CaLa2O6Zr in R-3 / MACE-MPA-0 (machine-learned potential) / wavenumber of the lowest-lying optical phonon at the Brillouin zone centre (negative if imaginary) 92.33 1/cm